Simulation summary

crystal	symmetry	functional	result
Ba2PtBi6	P-3m1	r2SCAN+rVV10	real part ε_1 of the complex permittivity for 633 nm light -8.7; imaginary part of the dielectric function at 633 nm 21
C12H28O4P2S4	P-1	r2SCAN+rVV10	formation enthalpy -0.37 eV per atom